Simulation summary

At the r2SCAN+rVV10 level, a Ru atom (bonded to 3 Ta of the surface) of reacted RuO4 (split into Ru (on Ta) and 4 × O (on Ta)) on bare θ-TaN(0001), ending in Ta (at a coverage of 1.12/nm²) (remark: the surface is metastable, as it has a lower form; other products may be lower) shows a length of the shortest bond from ruthenium to surface tantalum of 2.48 Å, a d_max(Ru–Ta) to the surface of 2.49 Å and a height z (z = 0 at the top heavy atom of the adsorbate-free surface) of 1.8 Å.